Crystal, Symmetry, System, Theory, Calculated min. direct gap [eV]
Ga3AlAs3Sb, No. 8, +1.8% shear strain between [010] and [100], HSE06@PBE, 1.060